Calculated properties

At the DFT-r2SCAN level, the (131) surface of CePtSi2 in Cmcm shows a γ_surf of 1.29 J m-2.
At the r2SCAN+rVV10 level, cubic bismuth in Im-3m, no. 229 shows a ΔH_f of 0.19 eV atom⁻¹.